First-principles data

Formula & System & Theory & Remark & Transition level above valence band (+2/+1) [eV] & Transition level below conduction band (+2/+1) [eV] & Transition level above valence band (+1/0) [eV] & Transition level below conduction band (+1/0) [eV] & Transition level above valence band (0/-1) [eV] & Transition level below conduction band (0/-1) [eV] \\
\hline
4H-SiC & Hf substitutional on C, 2b site, CN = 4 (Si), d_avg = 1.88 Å & HSE & spin-orbit coupling matters here, and is left out; less sure for a partly filled d or f shell; the host's gap may be too narrow & 1.91 & 1.23 & 2.30 & 0.84 & 2.96 & 0.18 \\